amorphous Al$_{2}$O$_{3}$ surface at a coverage of 7.2 F atoms per nm², surface Al atom (bonded to F and 3 O; 1.6 Å below the adsorbate-free surface's top heavy atom) beside intact adsorbed NH3, coverage 0.90 × 10¹⁴ cm⁻² by HSE06 ΔSCF on r2SCAN+rVV10 geometries (remark: its lab check passed, but had no case like this; one small patch, and a learned potential made the glass; the surface is metastable, as it has a lower form; a bond of the surface opens) -> Al 2p3/2 core-level shift with respect to the substrate line -0.09 eV